First-principles data

formula, case, functional, remark, binding energy to the surface (negative if bound) [eV], adsorption energy relative to that on the clean surface (positive = destabilized) [eV]
Nb(CH3)3Cl2/Si-terminated NbSi2(10-12) with an Nb precoverage of 16.9 nm⁻², surface cell area 1.53 nm², RPBE//rev-vdW-DF2, the same calculation in rev-vdW-DF2 missed its lab check on clean surfaces; the surface itself rearranges; the layer rearranges into a lower form than its reference; an adsorbed state may be short-lived; it may split as it lands; the layer is metastable, -3.31, -3.73